Calculated properties

Formula, Space group, Functional, E_f [eV/atom]
Tl2HgO2, No. 12, r2SCAN+rVV10, -0.61
K2CuInCl6, Fm-3m, r2SCAN+rVV10, -1.63